r2SCAN meta-GGA run on cubic IrMgSn (F-43m), (111) surface plane finished: dissociative adsorption barrier of gas-phase H2O (r2SCAN) = 0.00 eV, r2SCAN activation energy for dissociation of adsorbed H2O = 0.27 eV, r2SCAN TS energy for H2O dissociation relative to the gas-phase molecule and clean surface = -0.55 eV, r²SCAN adsorption energy E_ads of molecularly adsorbed H2O = -0.82 eV, E_ads(dissociated H2O, adjacent fragments, r2SCAN) = -1.47 eV
r2SCAN meta-GGA run on IrInSn (P4/nmm), (101) surface finished: dissociative adsorption barrier of gas-phase H2O (r2SCAN) = 0.31 eV, r2SCAN activation energy for dissociation of adsorbed H2O = 0.72 eV, r2SCAN TS energy for H2O dissociation relative to the gas-phase molecule and clean surface = 0.31 eV, r²SCAN adsorption energy E_ads of molecularly adsorbed H2O = -0.41 eV, E_ads(dissociated H2O, adjacent fragments, r2SCAN) = -0.14 eV